{"formula": "hydroxyl-terminated bixbyite In2O3(111) with 3.4 bridging OH groups per square nanometer", "case": "surface In atom (bonded to 5 O; 1.5 Å below the adsorbate-free surface's top heavy atom) beside reacted Hf(NEtMe)4 (turned into C12H33HfN4 (with H from the slab, on O)), 0.56 nm⁻² coverage", "xc": "HSE06 ΔSCF on r2SCAN+rVV10 geometries", "remark": "its lab check passed, but had no case like this; other products may be lower; less sure, as electrons probably drifted into a level that the hole pulls down", "In 3d5/2 binding energy shift relative to the substrate peak [eV]": 0.50}